Simulation summary

RbGaPH (P3m1) by DFT (PBEsol) -> hole mass (harmonic mean over directions) 0.587 m_e, shear modulus (Hill average) 25.57 GPa, Young's modulus (Hill average) 62.89 GPa, elastic constant C11 98.19 GPa, elastic constant C12 26.02 GPa
La6BiSbO6 (Cm) by DFT (PBEsol) -> hole mass (harmonic mean over directions) 0.303 m_e, energy of mixing from La3BiO3 and La3SbO3 in the C2/m structure 0.410 meV/atom
Ca3GeN3 (R-3) by DFT (PBEsol) -> hole mass (harmonic mean over directions) 1.374 m_e, shear modulus (Hill average) 54.28 GPa, Young's modulus (Hill average) 133.0 GPa, elastic constant C11 160.5 GPa, elastic constant C12 42.55 GPa, elastic constant C13 47.14 GPa
Tl₂CdGeS₄ (No. 121) by DFT (PBEsol) -> hole mass (harmonic mean over directions) 0.626 m_e, shear modulus (Hill average) 12.62 GPa, Young's modulus (Hill average) 33.65 GPa, elastic constant C11 51.63 GPa, elastic constant C12 19.78 GPa
Cd₄ZnSTe₄ (No. 160) by DFT (r2SCAN) -> hole mass (harmonic mean over directions) 0.251 m_e
Pb₄Sn₂Mg₂Te₇S (No. 1) by DFT (r2SCAN) -> hole mass (harmonic mean over directions) 0.195 m_e, energy of mixing from Pb2SnMgTe4 and Pb2SnMgS4 in the C2/m structure 9.475 meV/atom
HgNO₃I (No. 62), freestanding sheet, 2-layer stack by DFT (LDA) -> hole mass (harmonic mean over directions) 3.476 m_e
Cd₄HgS₄Te (No. 8) by r2SCAN+rVV10 (remark: doubtful) -> hole mass (harmonic mean over directions) 0.504 m_e
CuAgAl2S3Te (P1) by DFT (PBEsol) -> hole mass (harmonic mean over directions) 0.448 m_e, shear modulus (Hill average) 25.31 GPa, Young's modulus (Hill average) 67.81 GPa, highest zone-centre vibration of the computed cell 424.7 cm⁻¹, energy of mixing from Cu2Al2S3Te and Ag2Al2S3Te in the C2 structure 8.310 meV/atom, Poisson's ratio (Hill average) 0.340
InGa₃Al₂Te₆ (No. 8) by r2SCAN+D3(BJ) -> hole mass (harmonic mean over directions) 0.502 m_e, energy of mixing from Ga2AlTe3 and In2AlTe3 in the C2/m structure 0.878 meV/atom
Bi6Se2S4Te3 (Cm) by GAM (remark: doubtful) -> hole mass (harmonic mean over directions) 1.084 m_e
BaCa₃Zr₂Ti₂O₁₂ (No. 160) by DFT (r2SCAN) -> hole mass (harmonic mean over directions) 1.454 m_e
NiSeS₅F₂ (No. 1) by r2SCAN+rVV10 (remark: doubtful) -> hole mass (harmonic mean over directions) 1.242 m_e
BaZnSe₂ (No. 84) by DFT (LDA) -> hole mass (harmonic mean over directions) 0.586 m_e
W₃Mo₂S₅Se₅ (No. 8) by HISS -> hole mass (harmonic mean over directions) 0.682 m_e
In₅GaSe₃S₃ (No. 8) by r2SCAN+D3(BJ) -> hole mass (harmonic mean over directions) 0.309 m_e
InGaS₂Se (No. 36) by rVV10 -> hole mass (harmonic mean over directions) 0.736 m_e, shear modulus (Hill average) 18.77 GPa, Young's modulus (Hill average) 48.36 GPa, Poisson's ratio (Hill average) 0.288
MnAs₂F₁₂ (No. 2) by DFT (r2SCAN) (remark: doubtful) -> hole mass (harmonic mean over directions) 6.583 m_e
InAlSe₂ (No. 31) by DFT (r2SCAN) -> hole mass (harmonic mean over directions) 0.348 m_e
RbLiBr₂ (No. 129) by DFT (PBEsol) (remark: doubtful) -> hole mass (harmonic mean over directions) 0.788 m_e
FrCuO₂ (No. 63) by DFT (PBEsol) (remark: doubtful) -> hole mass (harmonic mean over directions) 3.027 m_e
In₂Ga₄Te₃Se₃ (No. 8), freestanding sheet, 1-layer-thick film by rev-vdW-DF2 -> hole mass (harmonic mean over directions) 0.501 m_e
Al₂Ge₂O₇ (No. 14) by DFT (LDA) (remark: doubtful) -> hole mass (harmonic mean over directions) 1.778 m_e
LaScO₃ (No. 187) by DFT (PBEsol) -> hole mass (harmonic mean over directions) 1.465 m_e
Mg2CdHgSe4 (P3m1) by N12 -> hole mass (harmonic mean over directions) 0.218 m_e
Tl₂HgSnS₄ (No. 5) by GLLB-SC -> hole mass (harmonic mean over directions) 0.743 m_e
ScSiSe₃ (No. 148), freestanding sheet, 1-layer-thick film by r2SCAN+D3(BJ) (remark: doubtful) -> hole mass (harmonic mean over directions) 0.321 m_e
YGe₂NbO₆ (No. 38) by SOGGA -> hole mass (harmonic mean over directions) 1.010 m_e
Si₂GeC₃ (No. 8) by DFT (PBEsol) -> hole mass (harmonic mean over directions) 0.619 m_e, energy of mixing from SiC and GeC in the P63mc structure 6.463 meV/atom
CsRbBr2F2 (Cmcm) by DFT (LDA) (remark: doubtful) -> hole mass (harmonic mean over directions) 2.024 m_e
SrBiVO₅ (No. 2) by DFT (PBEsol) -> hole mass (harmonic mean over directions) 2.390 m_e
Y₄SeS₇ (No. 1) by r2SCAN+D3(BJ)-ATM -> hole mass (harmonic mean over directions) 0.851 m_e, highest zone-centre vibration of the computed cell 514.0 cm⁻¹, energy of mixing from YS2 and YSe2 in the C2/m structure 11.87 meV/atom